MACE-MPA-0 (machine-learned potential) predicts that a neutral vacancy on the Si sublattice in alpha-cristobalite silica (24-atom supercell, O-rich conditions) has an energy of formation of 7.04 eV. SevenNet-0 (machine-learned potential) gives a neutral vacancy on the Se sublattice in 2H-chromium diselenide (+1% biaxial (0001) strain, 24-atom supercell, Se-rich conditions) (remark: doubtful: it includes the strain energy of another functional's geometry) an energy of formation of 0.98 eV. PET-OMat-S (machine-learned potential) predicts that the neutral vacancy (site 2 of 2) in graphite (carbon) (P6<sub>3</sub>/mmc, hexagonal) (36-atom cell, chemical potentials of the pure elements) (remark: doubtful: it includes the strain energy of another functional's geometry) has an energy of formation of 7.46 eV. DFT-PBE gives a neutral vacancy on the B sublattice in orthorhombic BAlAsSb (Pmm2, orthorhombic) (32-atom cell, chemical potentials of the pure elements) (remark: doubtful: it includes the strain energy of another functional's geometry) an energy of formation of -0.73 eV. DFT-r2SCAN gives neutral antisite Si on the C sublattice (next to 1 Hf and 3 Si) in hexagonal HfSiC<sub>2</sub> (P6<sub>3</sub>mc, hexagonal) (32-atom cell, chemical potentials of the pure elements) (remark: doubtful: it includes the strain energy of another functional's geometry) an energy of formation of 1.18 eV. SCAN predicts that neutral antisite Ge on the Pt sublattice (site 5 of 6) in monoclinic Pt<sub>8</sub>Ge<sub>3</sub>Si<sub>5</sub> (Cm, monoclinic) (32-atom cell, chemical potentials of the pure elements) (remark: doubtful: it includes the strain energy of another functional's geometry) has an energy of formation of 3.23 eV. DFT-PBEsol predicts that a neutral O interstitial in CsIO3 (R3m) (35-atom cell, from the pure elements) has an energy of formation of 1.34 eV. DFT-PBE gives a neutral vacancy on the Si sublattice (site 2 of 2) in tetragonal HfZrSi<sub>2</sub>O<sub>8</sub> (I-4m2, tetragonal) (36-atom cell, chemical potentials of the pure elements) an energy of formation of 14.68 eV. DFT-PBE predicts that neutral antisite Sn on the Ag sublattice (site 1 of 3) in monoclinic Ag<sub>3</sub>Cu<sub>3</sub>Sn<sub>2</sub> (Pm, monoclinic) (32-atom cell, chemical potentials of the pure elements) (remark: doubtful: it includes the strain energy of another functional's geometry) has an energy of formation of 1.24 eV. DFT-r2SCAN gives a neutral H interstitial in InGa3N4 (P3m1) (32-atom cell, from the pure elements) an energy of formation of 1.79 eV. DFT-PBEsol predicts that a neutral vacancy on the O sublattice in rhombohedral magnesium hafnate (R3c, rhombohedral) (40-atom cell, chemical potentials of the pure elements) (remark: doubtful) has an energy of formation of 6.94 eV. DFT (LDA) predicts that a neutral O vacancy (next to 1 Ga) in ScGa2AlO6 (Cm) (30-atom cell, from the pure elements) (remark: doubtful: it includes the strain energy of another functional's geometry) has an energy of formation of 5.16 eV. DFT-PBEsol predicts that a neutral vacancy on the W sublattice in hexagonal tungsten disilicide (27-atom supercell, W-rich conditions) has an energy of formation of 2.16 eV. MACE-MPA-0 (machine-learned potential) gives a neutral Ge vacancy (site 5 of 5) in Ge5Si (P63mc) (48-atom cell, Ge-rich) an energy of formation of 2.23 eV. DFT-r2SCAN predicts that a neutral vacancy on the Sn sublattice (site 2 of 3) in orthorhombic Sn<sub>5</sub>Ge<sub>11</sub> (Pmm2, orthorhombic) (32-atom supercell, Sn-rich conditions) (remark: doubtful: it includes the strain energy of another functional's geometry) has an energy of formation of 2.51 eV. DFT-PBE gives a neutral vacancy on the Zn sublattice (site 2 of 2) in hexagonal zinc telluride (P6<sub>3</sub>mc, hexagonal) (32-atom supercell, Te-rich conditions) (remark: doubtful: it includes the strain energy of another functional's geometry) an energy of formation of 0.82 eV.